{"formula": "bare TiN(100) surface", "case": "reaction [C3H7O]* + Ru(tmm)(CO)3 → [C3H7O]Ru(tmm)(CO)2* + CO (Ru(tmm)(CO)3 = tricarbonyl(trimethylenemethane)ruthenium) at a full inhibitor layer of isopropanol (bound by iPrOH → C3H7O* + ½ H2; 5.0 per nm²), less one molecule per cell,, surface cell area 1.78 nm², p = 10 Pa", "xc": "transition-state theory on rev-vdW-DF2//r²SCAN+rVV10", "remark": "not checked against measurements; from a constrained structure, not a true saddle; its electronic state is in doubt; other bonds change too; with estimated vibrations", "log10 k_fwd (k_fwd in s⁻¹, adsorbed reactant) at 250 °C": -24.7}